crystal; symmetry; system; theory; remark; isotropic ¹⁷⁷Hf hyperfine coupling a [MHz]; axial ¹⁷⁷Hf hyperfine coupling b (A∥ = a + 2b) [MHz]
monoclinic hafnium(IV) oxide; No. 14; Ba(Hf)-Li(i) associate, charge 0, spin 1/2, about C1 symmetry, nucleus: Hf with 7 O at 1.96 to 2.30 Å, 2.3 Å from the atom with the most spin; r²SCAN on HSE06 geometries; "this charge is never the stable one; the isotropic part lacks core polarization"; -15.3; -0.65